DFT results

- OH-terminated α-cristobalite SiO2(101) bearing 4.9 single Si–OH groups per square nanometer, C atom (in C5H14InO; bonded to 3 H and C; one of 2 alike) of reacted InMe2(OiPr) (turned into C5H14InO (with H from the slab, on O)), surface coverage 0.61 nm⁻²: r2SCAN on r2SCAN+rVV10 geometries (remark: other products may be lower) Bader charge of C (ground state) 0.02 e, Bader charge of C (with the core hole, counting its charge) -1.10 e, adsorbate's gain of Bader electrons with the core hole (which overstates the charge transfer) 0.06, range of the initial-state C 1s shifts over the like atoms (highest less lowest) 0.24 eV
- (2×2)-O/Ru(0001) (0.25 ML, hcp hollow), C atom (bonded to 2 H, C and S) of intact adsorbed BuSH, surface coverage 0.99 nm⁻²: r2SCAN on r2SCAN+rVV10 geometries Bader charge of C (ground state) -0.09 e, Bader charge of C (with the core hole, counting its charge) -1.07 e, adsorbate's gain of Bader electrons with the core hole (which overstates the charge transfer) 0.57
- gaseous methyl isocyanide (CNMe), C atom (bonded to N), one molecule in free space: r2SCAN on r2SCAN+rVV10 geometries Bader charge of C (ground state) 0.91 e, Bader charge of C (with the core hole, counting its charge) 0.64 e
- clean α-Al2O3(0001) surface, C atom (in CH3; bonded to 3 H, and to Al of the surface) of reacted SiHMe3 (split into C2H7Si (on Al and O) and CH3 (on Al)), surface coverage 0.73 nm⁻²: r2SCAN on r2SCAN+rVV10 geometries (remark: other products may be lower) Bader charge of C (ground state) -0.69 e, Bader charge of C (with the core hole, counting its charge) -1.35 e, adsorbate's gain of Bader electrons with the core hole (which overstates the charge transfer) 0.16